Task: estimate the r2SCAN+rVV10 result for a (011)-oriented surface of N2 Pr4 Te3 in #62 (terminated by Te over Pr) (remark: 4f levels left out).
Answer: tensile surface stress averaged over directions -0.3 N/m

Q: What does r²SCAN give for the (110) surface of Cr2Al in I4/mmm (ending in Cr2Al over Cr2Al)?
A: The tensile surface stress averaged over directions is -0.9 N/m.

Task: estimate the r²SCAN result for the (012) surface of BiGaO3 in Pcca (ending in 2 O over BiGa).
Answer: tensile surface stress averaged over directions 0.0 N/m

Task: estimate the r²SCAN result for a (100)-oriented surface of B2 CaPd (terminated by a half layer of Ca over Pd).
Answer: tensile surface stress averaged over directions -1.3 N/m

Q: What does r²SCAN give for a (101̄0)-oriented surface of cerium palladium arsenide CePdAs in #194 (terminated by a half layer of Ce over PdAs)?
A: The tensile surface stress averaged over directions is -0.9 N/m.

Q: What does r2SCAN+rVV10 give for a (010)-oriented surface of strontium indium phosphide Sr₃In₂P₄ in #58 (terminated by Sr over P)?
A: The tensile surface stress averaged over directions is 0.2 N/m.

Q: What does r²SCAN give for a (010)-oriented surface of silver gold fluoride AgAuF₅ in #2 (terminated by a half layer of Au over F)?
A: The tensile surface stress averaged over directions is 0.4 N/m.

Q: What does r²SCAN give for the (10-10) surface of C14 YMg2 in P63/mmc (ending in Y2Mg over 2 Mg)?
A: The tensile surface stress averaged over directions is 0.6 N/m.